Calculations on BaCa₃Zn₄Sn₄ (space group #12) with PBEsol (remark: doubtful: the cell and its end members may not have kept one structure) yield an excess enthalpy over a mechanical mixture of P63/mmc BaZnSn and P63/mmc CaZnSn of 6.051 meV atom⁻¹.